Al3Co2Ni [No. 139]
functional: DFT (LDA)
remark: doubtful
ΔEf: -0.68 eV atom⁻¹